transition-state theory on optB88-vdW//r2SCAN+rVV10 run on amorphous HfO2 film surface with an areal OH density of 6.7/nm², reaction [C6H6N]* + GaCl3 → Cl* + [C6H6N]GaCl2 at a full inhibitor layer of aniline (bound by aniline + OH* → C6H6N* + H2O; 4.2 per nm²), less one molecule per cell,, 1.19 nm² supercell, gas pressure 10 Pa (remark: not checked against measurements; from a constrained structure, not a true saddle; one patch of a glass that a learned potential made; with estimated vibrations) finished: log10 of the first-order rate constant for reaction of the adsorbed species, in s⁻¹, at 250 °C = 7.5